GaAl$_{3}$N$_{4}$ (space group P$\bar{4}$m2, no. 115) ((001) in-plane biaxial strain of -3.6%) was studied in DFT (PBEsol), where its energy relative to the unstrained cell equals 25.75 meV/atom and its mean in-plane stress, positive in tension equals -11.22 GPa.
wolframite-type nickel molybdate (+2.4% strain applied along the [100] axis) was studied in PET-OMat-S (machine-learned potential) (remark: not the ground state), where its lowest optical phonon at the zone centre (negative if imaginary) equals 108.2 cm⁻¹.
Within r2SCAN meta-GGA, Mg2Zn4SeS4Te (space group P3) is found to have a formation energy of -1.09 eV per atom.
Pd7In (space group I4/mmm) (+3% uniaxial strain along [100], other dimensions held) was studied in DFT (PBEsol) (remark: without LO-TO splitting), where its highest zone-center phonon frequency equals 204 cm⁻¹.
Within HSE06 hybrid DFT, Sr$_{2}$AuP (space group Fm$\bar{3}$m, no. 225) is found to have a calculated band gap of 0.92 eV.
Within HSE06+D3(BJ), YBiO2I2 (space group P4mm) (+3% biaxial strain in the (001) plane) is found to have a volume of 23.4 Å³ per atom.
Zr5TiSn2 (space group I4/mmm) (+1.5% shear strain between [001] and [110]) was studied in HSE06 hybrid DFT, where its density of states within about 0.2 eV of the Fermi level equals 0.819 states/eV per atom, its energy relative to the unstrained cell equals 1.262 meV/atom and its shear stress equals 1.260 GPa.
Within PET-MAD-S 1.6 (machine-learned potential), BaZnOTe (space group P3m1, no. 156) is found to have a lowest optical phonon at the zone centre (negative if imaginary) of 68.79 cm⁻¹, a mean lattice thermal conductivity at 300 K of 2.999 W/(m K), a lattice thermal conductivity across the c axis at 300 K of 3.502 W/(m K), a lattice thermal conductivity along the c axis at 300 K of 1.992 W/(m K) and a mean lattice thermal conductivity at 300 K with a single isotope of each element of 3.027 W/(m K).